First-principles data

At the derived from r²SCAN and from the RPA on formation and cohesion (on r²SCAN's orbitals) level, Cu3Mg2Si (P63/mmc, no. 194) shows a RPA correction to the DFT formation energy of 0.03 eV atom⁻¹. At the GGA-PBEsol level, NiLaCaN2 (I4mm, no. 107) (remark: the magnetic order is undecided) shows a magnetization M of 0.20 μB/atom. At the r²SCAN level, Al2Si (Pmma, no. 51) (spin polarisation off) shows a V/N of 17.5 Å3/atom. At the r²SCAN+rVV10 level, Ge5Se4S (Cmc21) shows a theoretical min. direct gap of 0.36 eV. At the r²SCAN level, the (110) surface of Ti4ON4 (I4/m) shows a work function φ of 3.62 eV. At the r²SCAN+U+rVV10 level, YNiO5P (P21/c, no. 14) shows a magnetization M of 0.00 μB/atom. According to GGA-PBEsol, FeYSi2 (Cmcm, no. 63) has a shear modulus of elasticity of 83 GPa and a tensile modulus of 206 GPa. At the r²SCAN+rVV10 level, Ta2NO7 (P-1) shows a formation energy from the elements of -2.20 eV atom⁻¹.